DFT results

[r2SCAN+rVV10] GaF3(01-12) at its fivefold site, ligand transfer F* + B(CH3)3 → CH3* + BF(CH3)2, which hands CH3 to a top Ga atom (originally bonded to 5 F), 2.01 nm² cell: r(C-Ga) at the TS, bond formed = 2.08 Å, r(B-F) at the TS, bond formed = 1.68 Å, B-C separation at the saddle point (bond broken in the reaction) = 1.84 Å, lower bound on the imaginary frequency of the transition state = 306 cm^-1